Computed values

We ran r²SCAN+rVV10 on one N2 molecule in compacted amorphous SiO2 (at one cell's limiting aperture, a ring window of 8 Si and 8 O atoms, centered 1.95 Å from the closest atom of the undeformed glass, nearest contact N–O 2.39 Å) (remark: not checked against measurements; the glass is a bond-switching model) and found that its activation energy of permeability (peak of the lowest-barrier path across the glass, gas-phase reference) is 1.27 eV, its overall diffusion barrier along the optimal minimum-energy path (MEP) through the glass, referenced to the lowest-energy site is 1.57 eV and its ZPVE contribution to the permeation energy barrier is 0.06 eV.